Computed values

Formula, Symmetry, Theory, Mean interband ε2 from 800 to 2500 nm
Cd2LiYb3, "P-3m1, no. 164", r2SCAN, 35
Ru5ZnZr6, "Immm, no. 71", r2SCAN, 38
In3IrRhZr3, "P-6, no. 174", r2SCAN, 41
Au4Zn3, "I4/mmm, no. 139", r2SCAN, 46
HfNbCu2Si4, P4mm, r2SCAN, 28
AlCr2V2, "R-3m, no. 166", r2SCAN, 28
Se3Ta, "P21/m, no. 11", r²SCAN+rVV10, 6.4
In7Ir2Zr, "I4/mmm, no. 139", r2SCAN, 31
MnMo3Ta4, "P4/mmm, no. 123", r2SCAN, 36
IrTa3W2, "P4/mmm, no. 123", r2SCAN, 53
Al2Ba3SiSn, "Imm2, no. 44", r2SCAN, 9.6
Ag7Zn5, "C2/m, no. 12", r2SCAN, 41
Ag6P5Sr2, "I4/mmm, no. 139", r2SCAN, 9.5
NbRuSi, Ima2, r2SCAN, 37
AlTa2Zr, "P4mm, no. 99", r2SCAN, 33
As3BiCu4Sr2, "P-4m2, no. 115", r2SCAN, 16